Calculated properties

At the RPA+rSE@PBEsol//r2SCAN+rVV10 level, RuCp2 adsorbed on amorphous SiO2 with 4.1 OH per nm² (molecular adsorption, coverage 0.69 nm⁻²) (remark: not checked against measurements; one small patch, and a learned potential made the glass; the surface is metastable, as it has a lower form) shows an E<sub>ad</sub> (negative values indicate attraction to the surface) of -0.93 eV.